Cu2InScO4 [P-3m1], +1.5% biaxial strain in the (11-20) plane, other dimensions held / PBE / ΔE vs. the undeformed cell: 6.122 meV per atom / mean in-plane stress σ∥ (positive = tensile): 4.883 GPa
Ti2Mo5CrN8 [P3m1], +3% biaxial strain in the (0001) plane / PET-OMat-S (machine-learned potential) / ΔE vs. the undeformed cell: 29.67 meV per atom / mean in-plane stress σ∥ (positive = tensile): 15.22 GPa
MgO (magnesium monoxide), -2.4% uniaxial strain along [111] / rigid-ion Morse (force field) / ΔE vs. the undeformed cell: 4.442 meV per atom / uniaxial stress σ (positive in tension): -6.117 GPa
TaNbN2 [P-6], -0.5% biaxial strain in the (0001) plane / MACE-MPA-0 (machine-learned potential) / ΔE vs. the undeformed cell: 0.973 meV per atom / mean in-plane stress σ∥ (positive = tensile): -2.762 GPa
t-zirconium(IV) oxide, +0.75% biaxial strain in the (110) plane / PBEsol / ΔE vs. the undeformed cell: 1.461 meV per atom / mean in-plane stress σ∥ (positive = tensile): 2.965 GPa
Ge4Si [Imma], -3% biaxial strain in the (010) plane / PBE / ΔE vs. the undeformed cell: 21.16 meV per atom / mean in-plane stress σ∥ (positive = tensile): -4.979 GPa
Cs4RhCuC4 [P-3m1], +1.5% biaxial strain in the (11-20) plane / vdW-DF / ΔE vs. the undeformed cell: 4.634 meV per atom / mean in-plane stress σ∥ (positive = tensile): 1.615 GPa
Ba3HfTi2O9 [Pmm2], -1.2% biaxial strain in the (100) plane / PET-OMat-S (machine-learned potential) / ΔE vs. the undeformed cell: 3.323 meV per atom / mean in-plane stress σ∥ (positive = tensile): -3.244 GPa